Crystal & Case & Functional & Remark & (2+/0) thermodynamic transition level below the conduction band edge [eV] & (2+/0) thermodynamic transition level above the valence band edge [eV] \\
\hline
self-trapped holes (a peroxide at charge +2) in amorphous InGaZnO4 of low density (4.75 g/cm³) & on atoms within a few Å of an O site at the top of the valence band, originally bonded to Zn at 1.85 Å, Zn at 1.91 Å, In at 2.08 Å & DD-PBE0 & a learned potential made the glass; not checked against measurements, and a related check on crystals missed; one site in one model; includes a lasting rearrangement of the glass & 2.71 & 1.55 \\